Computed values

| Formula | Case | Functional | Remark | Magnitude of the difference between its faces' vacuum levels [eV] |
|---|---|---|---|---|
| free-standing ZrO$_2$ slab (parent phase: monoclinic P21/c, orientation: (001), cation layers: 6) | NH$_3$ coverage of 2 per 27 Å² on each side | r2SCAN on r2SCAN+rVV10 geometries | not checked against measurements; sensitive to the arrangement of H | 0.00 |